| Crystal | Symmetry | Functional | Theoretical least direct gap by G0W0 with spin-orbit coupling [eV] | Theoretical excess of the least direct gap over the band gap by G0W0 with spin-orbit coupling [eV] |
|---|---|---|---|---|
| NaCl-type strontium telluride | - | G0W0@r2SCAN (with r2SCAN's spin-orbit coupling added) | 3.91 | 0.83 |
| 2H-zinc sulfide | - | G0W0@r2SCAN (with r2SCAN's spin-orbit coupling added) | 3.75 | 0.00 |
| K2S3Sn2 | #199 | G0W0@r2SCAN (with r2SCAN's spin-orbit coupling added) | 1.90 | 0.00 |
| SrPbSiO4 | P212121 | G0W0@r2SCAN (with r2SCAN's spin-orbit coupling added) | 5.45 | 0.00 |